Formula	System	Method	Remark	Result
β-Si₃N₄(0001) (surface coverage per nm²: 6.0 Cl, 6.0 NH)	reaction Cl* + aniline → NHPh* + HCl, cell footprint 1.50 nm², gas pressure set to 10 Pa	transition-state theory on r²SCAN+rVV10	this method missed its lab check on sticking probabilities	log10(net TOF / s⁻¹) at 150 °C, without competing reactions -18.9; log10(net TOF / s⁻¹) at 250 °C, without competing reactions -15.6; log10(net TOF / s⁻¹) at 350 °C, without competing reactions -13.3; log10(net TOF / s⁻¹) at 450 °C, without competing reactions -11.7
W(110) (clean surface)	reaction MoCp2H2 → MoH(C5H5)2* + H* (MoCp2H2 = bis(cyclopentadienyl)dihydridomolybdenum) at a full inhibitor layer of bis(dimethylamino)dimethylsilane (bound by SiMe2(NMe2)2 → SiC4H12N* + C2H6N*; 1.3 per nm²), less one molecule per cell,, cell footprint 1.48 nm², gas pressure set to 10 Pa	transition-state theory on rev-vdW-DF2//r²SCAN+rVV10	not checked against measurements; assumes that the H is carried off; with estimated vibrations	log10(net TOF / s⁻¹) at 150 °C, without competing reactions 4.2; log10(net TOF / s⁻¹) at 250 °C, without competing reactions 4.2; log10(net TOF / s⁻¹) at 350 °C, without competing reactions 4.1
amorphous HfO2 with 6.7 OH per nm²	reaction O-H* + HfCp2Me2 → O-Hf(C5H5)2Me* + CH4 (HfCp2Me2 = bis(cyclopentadienyl)dimethylhafnium) at a full inhibitor layer of butanethiol (bound by BuSH + OH* → C4H9S* + H2O; 3.3 per nm²), less one molecule per cell,, 1.19 nm² cell, gas at 10 Pa	transition-state theory on rev-vdW-DF2//r²SCAN+rVV10	not checked against measurements; from a constrained structure, not a true saddle; one patch of a glass that a learned potential made; the top may be a constrained point on the way into the layer; with estimated vibrations	log10(net TOF / s⁻¹) at 150 °C, without competing reactions -0.4; log10(net TOF / s⁻¹) at 250 °C, without competing reactions -0.8; log10(net TOF / s⁻¹) at 350 °C, without competing reactions -1.1
methyl-terminated amorphous SiO₂ with residual OH (2.8 Si-CH₃ and 1.4 OH per nm²), a model of SiOCH	reaction Ru(tmm)(CO)3 → Ru(tmm)(CO)2* + CO (Ru(tmm)(CO)3 = tricarbonyl(trimethylenemethane)ruthenium) at a full inhibitor layer of methanesulfonic acid (bound by MeSO3H + OH* → CH3SO3* + H2O; 0.7 per nm²), cell footprint 1.45 nm², gas pressure set to 10 Pa	transition-state theory on HSE06-D3(BJ)//r²SCAN+rVV10	not checked against measurements; one patch of a glass that a learned potential made; the slab may have a lower form; with estimated vibrations	log10(net TOF / s⁻¹) at 150 °C, without competing reactions -16.3; log10(net TOF / s⁻¹) at 250 °C, without competing reactions -13.3; log10(net TOF / s⁻¹) at 350 °C, without competing reactions -11.3
Ru(0001) (clean surface)	reaction [C4H9S]* + Ru(C6H6)(chd) → [C4H9S]Ru(C6H6)* + chd (Ru(C6H6)(chd) = (benzene)(1,3-cyclohexadiene)ruthenium) at a full inhibitor layer of butanethiol (bound by BuSH → C4H9S* + ½ H2; 5.7 per nm²), cell footprint 1.57 nm², gas pressure set to 10 Pa	transition-state theory on optB88-vdW//r²SCAN+rVV10	not checked against measurements; from a constrained structure, not a true saddle; the final products' energy is unknown; with estimated vibrations	log10(net TOF / s⁻¹) at 150 °C, without competing reactions -75.8; log10(net TOF / s⁻¹) at 250 °C, without competing reactions -61.6; log10(net TOF / s⁻¹) at 350 °C, without competing reactions -51.9
pristine TiN(100)	reaction MoOCl4 → MoOCl3* + Cl* at a full inhibitor layer of butylphosphonic acid (bound by BuPO3H2 → PC4H10O3* + ½ H2; 5.6 per nm²), cell footprint 1.78 nm², gas pressure set to 10 Pa	transition-state theory on r²SCAN+rVV10	not checked against measurements; a surface atom is drawn up, over an unknown barrier; each molecule is taken to wait as the bound ion; from a constrained structure, not a true saddle; its electronic state is in doubt; the adsorbed precursor is ionized, so this holds only at about one per cell; the final products' energy is unknown; with estimated vibrations	log10(net TOF / s⁻¹) at 250 °C, without competing reactions -47.3; log10(net TOF / s⁻¹) at 400 °C, without competing reactions -36.7; log10(net TOF / s⁻¹) at 550 °C, without competing reactions -30.3
a-Ta₂O₅ with a surface OH coverage of 4.7 per nm²	reaction O-H* + Hf(NO3)4 → O-Hf(NO3)3* + HNO3, cell footprint 1.27 nm², gas pressure set to 10 Pa	transition-state theory on ωB97M-V//r²SCAN+rVV10	r2SCAN+rVV10 missed its lab check on sticking probabilities; one patch of a glass that a learned potential made; the saddle may be that of another motion; the slab has a lower form	log10(net TOF / s⁻¹) at 150 °C, without competing reactions -3.1; log10(net TOF / s⁻¹) at 250 °C, without competing reactions 0.1; log10(net TOF / s⁻¹) at 350 °C, without competing reactions 2.3; log10(net TOF / s⁻¹) at 450 °C, without competing reactions 3.6
a-Al₂O₃ with a surface OH coverage of 7.2 per nm²	reaction C2H6ClOSi* + H* → C2H7ClOSi at a full inhibitor layer of dichlorodimethylsilane (bound by SiMe2Cl2 + H* → SiC2H6Cl* + HCl; 3.6 per nm²), supercell area of 1.11 nm²	transition-state theory on HSE06-D3(BJ)//r²SCAN+rVV10	r2SCAN+rVV10 missed its lab check on layers' densities and losses; one patch of a glass that a learned potential made; the loss may only thin the layer; the slab has a lower form	log10(net TOF / s⁻¹) at 150 °C, without competing reactions 2.4; log10(net TOF / s⁻¹) at 250 °C, without competing reactions 5.6; log10(net TOF / s⁻¹) at 350 °C, without competing reactions 7.5; log10(net TOF / s⁻¹) at 450 °C, without competing reactions 8.5
Mo(110) (clean surface)	reaction [C6H6N]* + Mo(NtBu)2(NMe2)2 → NMe2* + [C6H6N]Mo(NtBu)2(NMe2)* (Mo(NtBu)2(NMe2)2 = bis(tert-butylimido)bis(dimethylamido)molybdenum) at a full inhibitor layer of aniline (bound by aniline → C6H6N* + ½ H2; 2.6 per nm²), less one molecule per cell,, cell footprint 1.54 nm², gas pressure set to 10 Pa	transition-state theory on rev-vdW-DF2//r²SCAN+rVV10	not checked against measurements; an unconfirmed saddle; the product can fall back, so it assumes a further step that takes 1 s; with estimated vibrations	log10(net TOF / s⁻¹) at 150 °C, without competing reactions -0.9; log10(net TOF / s⁻¹) at 250 °C, without competing reactions -4.5; log10(net TOF / s⁻¹) at 350 °C, without competing reactions -6.8
a-TiO₂ with a surface OH coverage of 4.1 per nm²	reaction [C5H7O2]* + MoO2Cl2 → Cl* + [C5H7O2]MoO2Cl* at a full inhibitor layer of acetylacetone (enol) (bound by Hacac + OH* → C5H7O2* + H2O; 2.0 per nm²), less one molecule per cell,, cell footprint 1.46 nm², gas pressure set to 10 Pa	transition-state theory on HSE06-D3(BJ)//r²SCAN+rVV10	not checked against measurements; one patch of a glass that a learned potential made; the product can fall back, so it assumes a further step that takes 1 s; with estimated vibrations	log10(net TOF / s⁻¹) at 250 °C, without competing reactions -2.8; log10(net TOF / s⁻¹) at 400 °C, without competing reactions -5.1; log10(net TOF / s⁻¹) at 550 °C, without competing reactions -6.6